Calculated properties

With r2SCAN+D3(BJ), we obtain for ordered Ga₀.₂₅Al₀.₇₅N (R3m, #160) a lowest Γ-point phonon frequency excluding acoustic modes (imaginary reported as negative) of 131.3 cm⁻¹, a mean clamped-ion dielectric constant of 4.496, a polarization-averaged long-wavelength refractive index of 2.120 and a linear birefringence (e-ray index minus o-ray index) of -0.003.
With PBEsol, we obtain for the beryllium mercury magnesium selenide BeHgMg₂Se₄ (R3m, #160) a lowest Γ-point phonon frequency excluding acoustic modes (imaginary reported as negative) of 21.60 cm⁻¹.